Computed values

With r2SCAN+rVV10, we obtain for ThWB₄(221) (space group Cmmm, orthorhombic) a vacuum work function of 3.8 eV.
With r2SCAN+rVV10, we obtain for Li₂FeW₂O₈ (space group P1̄, triclinic) a shear modulus of 60 GPa and an E-modulus of 154 GPa.
Calculations on the (100) surface of Pd4Ag7Au (space group P1) with r2SCAN+rVV10 yield a surface energy of 1.4 J m⁻².
With r2SCAN, we obtain for Li₂BaTe₂ (space group I4/mmm, tetragonal) an enthalpy of formation of -1.5 eV/atom.